Calculated properties

At the r2SCAN ΔSCF on r2SCAN+rVV10 geometries level, a C atom (in C6H18N3Sn; bonded to 3 H and N; one of 6 alike) of reacted Sn(NMe2)4 (split into C6H18N3Sn (on Ti) and C2H6N (on Ti)) on clean TiN(100) (adsorbed at a surface density of 0.86 × 10¹⁴ per cm²) (remark: not checked against measurements; other products may be lower; the hole is probably overscreened in this small cell) shows a C 1s binding energy shift with respect to C bound to 3 H and one N in gas-phase TDMASn after adding the work function of the adsorbate-free surface of -2.04 eV and a final-state (screening) part of the C 1s shift (relative to C bonded to 3 H and N in gaseous Sn(NMe2)4, after adding the adsorbate-free surface's work function) of -1.84 eV.
At the PBE0-D3(BJ) level, the gas-phase reaction BiMe2(NH2) → BiMe2 + NH2 (remark: not checked against measurements) shows a bond dissociation enthalpy (BDE) at 298 K of 228.1 kJ/mol and an entropy change of the reaction at 298 K and 1 bar of 146 J/(mol K).
According to r²SCAN, an O atom (bonded to 2 Ga and 1 Zn; 3.86 Å from the defect) at interstitial H (charge +1; as a hydroxyl; nearest metals Zn at 2.3 Å, Ga at 2.4 Å, Zn at 2.6 Å, Zn at 2.8 Å and Ga at 3.1 Å) in amorphous ternary oxide containing gallium and zinc in a mole ratio of 2 to 1 (remark: not checked against measurements; a learned potential made the glass; without the cell's charged background, about 0.2 eV higher per unit of positive charge; with the core hole its sign may differ) has an initial-state O 1s core-level shift (CLS) from the mean O binding energy in the defect-free film of -0.12 eV and an initial-state O 1s core-level binding energy shift relative to the same atom in the defect-free structure of 0.42 eV.
According to PBEsol ΔSCF on r2SCAN+rVV10 geometries, a C atom (in C6H14NSi; bonded to 3 H and C; one of 4 alike) of reacted SiH3(NiPr2) (split into C6H14NSi (on Ru) and 3 × H (on Ru)) on clean Ru(0001) (adsorbed at a surface density of 0.99 × 10¹⁴ per cm²) (remark: its lab check passed, but had no case like this; other products may be lower; the hole is probably overscreened in this small cell; a charge-transfer final state, so the main line may lie higher) has a C 1s core-level binding energy relative to EF (calibrated against one experimental peak) of 284.53 eV.
At the r²SCAN level, CoSi2 (cobalt disilicide) (Fm-3m, #225) (fluorite, sheared on the (111) plane in the [-1-12] direction, all other stresses relaxed to zero) (remark: past the first instability in r2SCAN) shows a lowest phonon frequency at 14% shear strain (small-supercell wavevectors, translational modes excluded, negative if imaginary) of -2.57 THz, a lowest phonon frequency at 24.5% shear strain (small-supercell wavevectors, translational modes excluded, negative if imaginary) of -5.17 THz and a lowest phonon frequency at 38.5% shear strain (small-supercell wavevectors, translational modes excluded, negative if imaginary) of -6.29 THz.
At the PBEsol on rescaled r2SCAN geometries (VASP) level, P substituting for As at the (111) coherent twin boundary in BAs (boron monoarsenide) (F-43m, #216) (rotation twin, q = 0) (remark: not checked against measurements) shows a ΔE_seg (site adjacent to the fault plane, nearest position, negative = segregation favored) of 0.035 eV and an E_seg at the most stable site near the fault, negative for binding of -0.001 eV.
According to r²SCAN, tetragonal (P42/nmc) ZrO2 doped with 3.12 at.% Ti (cation basis) (0 GPa, Zr31TiO64 quasirandom supercell, single configuration) (remark: the same calculation in r2SCAN+rVV10 missed its lab check) has a mean strain-clamped static permittivity, electronic plus ionic of 54.8, a lowest principal clamped static permittivity ε^S of 18.3, an intermediate principal static dielectric constant (strain-clamped) of 72.4 and an ε_max^S (static, largest principal value) of 73.7.
At the r2SCAN+rVV10 level, the removal of one surface atom as AlI2(g) on Al(111) slab, initially bare, with I surface coverage of 10.9 atoms per square nanometre (surface unit cell of 0.83 nm²) (remark: not checked against measurements; a rebuilt layer, which a real surface needn't reach; an upper bound) shows a removal energy at the easiest site found, with any ligands taken from the surface of 2.13 eV.